1. substrate-free HfO₂ film with a thickness of 6 cation layers, cut parallel to the (010) plane of the polar Pca21 crystal, P ∥ c, 1 × (O → 2 F) per face, 26 Å² cell: one-shot HSE06 on r²SCAN+rVV10 orbitals and geometries (remark: not checked against measurements; the k-mesh can miss a band edge) bulk-referenced electron affinity (average of the two surfaces) 3.57 eV
2. substrate-free Hf₀.₅Zr₀.₅O₂ film with a thickness of 2 cation layers, cut parallel to the (111) plane of the polar Pca21 crystal, (1×2) slab polarized along c, alternating planes of hafnium and zirconium, 1 O²⁻ per 91 Å² cell taken from the negative face and placed on the positive face: r²SCAN+rVV10 (remark: not checked against measurements; it may have no barrier to the lower form; only metastable; the k-mesh can miss a band edge) EA (bulk band edge, positive polar face) 2.81 eV, electron affinity (EA) based on the bulk conduction band edge, on the face with negative polarisation charge 2.40 eV
3. a free-standing (001) film of 12 cation layers cut from polar orthorhombic (Pca21) ZrO2, polar axis c, with 2 H2O taken up on each face and 1 × (H⁺ taken off on the positive face and H⁺ added on the negative face) per 27 Å² cell: one-shot HSE06 on r²SCAN+rVV10 orbitals and geometries (remark: not checked against measurements; sensitive to the arrangement of H; the k-mesh can miss a band edge) EA (bulk band edge, positive polar face) 1.37 eV, electron affinity (EA) based on the bulk conduction band edge, on the face with negative polarisation charge 0.43 eV
4. a free-standing (100) film of 9 cation layers cut from anatase (I41/amd) TiO2, bare: r²SCAN+rVV10 (remark: not checked against measurements; the k-mesh can miss a band edge) bulk-referenced electron affinity (average of the two surfaces) 4.89 eV
5. free-standing wurtzite (P6_3mc) GaN(0001) slab with 2 cation layers, 2×2 supercell, 3 F⁻ adsorbed on the positive surface and as many H⁺ on the negative surface per 35 Å² cell: r²SCAN+rVV10 (remark: not checked against measurements; sensitive to the arrangement of H; the k-mesh can miss a band edge) EA (bulk band edge, positive polar face) 5.05 eV, electron affinity (EA) based on the bulk conduction band edge, on the face with negative polarisation charge 2.12 eV
6. freestanding Al₂O₃ thin film with (100) surfaces and 6 cation layers derived from the bulk θ structure (C2/m), indexed on a 11.8 × 2.9 × 5.6 Å cell, 2×1 cell, with 1 × (O replaced by 2 F) on each face per 33 Å² cell: one-shot HSE06 on r²SCAN+rVV10 orbitals and geometries (remark: not checked against measurements; the k-mesh can miss a band edge) bulk-referenced electron affinity (average of the two surfaces) 3.68 eV